Calculated properties

formula & symmetry & case & functional & result \\
\hline
Mg2Pd4In3 & P-3m1 & neutral In vacancy (14-fold site), 36-atom cell, from the pure elements & DFT (r2SCAN) & formation energy 0.67 eV \\
Rb$_{2}$PdF$_{6}$ & Fm$\bar{3}$m & (111)-oriented surface, thickness t = 14.8 Å & DFT (r2SCAN) & electron affinity 4.59 eV \\